Simulation summary

Task: estimate the r2SCAN result for hexagonal Zr3InC2 (P6_3/mmc, #194).
Answer: shear modulus G 104 GPa and Young's modulus E 253 GPa

Q: What does r²SCAN+rVV10 give for monoclinic HgIn4Te3 (P2/c, #13)?
A: The shear modulus G is 12 GPa and the Young's modulus E is 34 GPa.

Q: What does r2SCAN give for orthorhombic HfTiSb (Pnma, #62)?
A: The bulk modulus is 125 GPa.

Q: What does r²SCAN+rVV10 give for Pb15CoS48 (Cm)?
A: The formation energy is -0.2 eV per atom.

Q: What does r²SCAN+rVV10 give for cubic La3PbN (100) (Pm-3m, #221)?
A: The surface energy γ is 0.9 J/m2.

Q: What does r2SCAN give for Cd31CoO16Te16 (C2) (remark: the magnetic order is undecided)?
A: The highest magnetic moment on any atom is 2.31 Bohr magnetons, the saturation magnetization is 0.02 T and the energy gain of the FM state over the most stable alternative spin configuration is -1 meV per magnetic atom.

Task: estimate the RPBE result for the (010) surface of CaIrO3 (Pnma).
Answer: E_ads(O) from RPBE 1.99 eV

Task: estimate the r2SCAN result for tetragonal NbPd6Cd (P4/mmm, #123).
Answer: bulk modulus 176 GPa

Q: What does RPBE give for tetragonal LaAl12 (100) (I4/mmm, #139) (remark: on the Al side of (100), nearest to Al)?
A: The Ea(H2O(g) dissociative adsorption, RPBE) is 0.43 eV, the dissociation barrier of adsorbed H2O (RPBE) is 0.55 eV and the RPBE transition-state energy for H2O dissociation is 0.43 eV.

Task: estimate the r2SCAN result for monoclinic Ti3Nb2C4 (40-1) (C2/m, #12).
Answer: surface energy γ 2.1 J/m2

Task: estimate the r2SCAN result for orthorhombic Hf3GaN (Cmcm, #63).
Answer: D_calc 12.63 g/cm³, energy relative to competing phases -48 meV atom⁻¹, cohesive energy 6.53 eV per atom and density of states at the Fermi energy 0.47 per eV per atom

Q: What does HSE06 give for monoclinic SbB3O6 (C2, #5)?
A: The calculated Eg (direct) is 5.85 eV.

Q: What does the study of a defect (r²SCAN, against HSE06's band edges) give for a Cu_i center in orthorhombic SrZn2O3 (Immm, #71)?
A: The E_f(defect) at EF = (EV + EC)/2 for the most favorable chemical potentials is 1.74 eV and the interstitial formation energy at mid-gap (elemental reference) is 1.74 eV.

Q: What does r²SCAN+U+rVV10 give for MgAl2O4 spinel (100)?
A: The surface energy γ is 1.6 J/m2.
Measurements on MgAl2O4 (spinel, Fd-3m) find a mean surface energy of 1.8 J/m² (surface enthalpy, derived indirectly, oxide melt solution calorimetry).

Task: estimate the r²SCAN+rVV10 result for the (111) surface of Y3ZrO (Pm-3m).
Answer: work function φ 3.6 eV

Task: estimate the the study of adsorption in HSE06 (starting from r²SCAN's structures) result for the (11-20) surface of Sc2Rh3In (P-3m1).
Answer: adsorption energy E_ads of CO calculated with the HSE06 hybrid functional -2.062 eV